DFT results

Crystal & Space group & Method & Result \\
\hline
FeHfRh4Zn2 & P4/mmm, No. 123 & DFT (r2SCAN) & μ_0M 0.45 T; spin polarisation P(E_F) 7 % \\
C24H36N2O4S2 & P-1 & r²SCAN+rVV10 shifted to the HSE06 gap & refractive index extrapolated to infinite wavelength 1.68; ε_inf 2.82; RI at 589 nm 1.71; long-wavelength birefringence 0.182; Δn(589 nm) 0.209; V-number 32 \\
Co3Ir & Pm-3m & DFT (r2SCAN) & interband contribution to ε_2 at 0.5 eV 54; interband contribution to ε_2 at 0.75 eV 31; interband contribution to ε_2 at 1 eV 29; interband contribution to ε_2 at 1.25 eV 37; interband contribution to ε_2 at 1.5 eV 38; interband contribution to ε_2 at 2 eV 28 \\
B3Ir3Ni & R-3, No. 148 & DFT (r2SCAN) & Ni-3d N(E_F) per eV per Ni atom 0.48; Ir-5d N(E_F) per eV per Ir atom 0.58; B-2p N(E_F) per eV per B atom 0.088 \\
perovskite-type BLuRh3 & - & DFT (r2SCAN) & interband contribution to ε_2 at 3 eV 14; interband contribution to ε_2 at 5 eV 8.9 \\
Ge7Rh12Sr2 & P-6, No. 174 & DFT (r2SCAN) & Drude plasma frequency 1.98 eV; r.m.s. Fermi speed 2.20 ×10⁵ m/s; figure of merit ρ_0λ 30.1 ×10⁻¹⁶ Ω m²; minimum unscreened plasma frequency 1.72 eV; ω_p,max 2.41 eV; ρ × λ (best axis) 19.2 ×10⁻¹⁶ Ω m² \\
GaMn4Ti5 & P4/mmm, No. 123 & DFT (r2SCAN) & electronic DOS at the Fermi energy 0.66 per eV per atom \\
Cu5LaPd7 & Imm2, No. 44 & DFT (r2SCAN) & Cu 3d PDOS per atom integrated over occupied states 9.8; Cu 3d-band center vs. E_F (occupied states) -2.55 eV \\
Ge2NdRu2 & I4/mmm, No. 139 & DFT (r2SCAN) & L* 73; CIELAB red-green coordinate a* 2; b* coordinate in CIELAB colour space 6; CIELAB chroma C* 7 \\
CaBe2Ge2-type As2Pt2Sr & - & DFT (r2SCAN) & average Bader volume per Sr atom 17.7 Å³; average Bader volume per Pt atom 22.7 Å³; average Bader volume per As atom 18.6 Å³ \\
Sr3RhRu2O9 & P-3m1 & DFT (r2SCAN) & bulk resistivity times mean free path along the axis where the product is largest 26.6 ×10⁻¹⁶ Ω m²; spin polarization of the current 29 % \\
Rb2LuSi4O10F & P21/m & r²SCAN shifted to the HSE06 gap & n_b(589 nm) 1.55; 589 nm refractive index along an indicatrix axis inclined at 50° to a 1.56; RI at 589 nm (28° from the c axis) 1.57 \\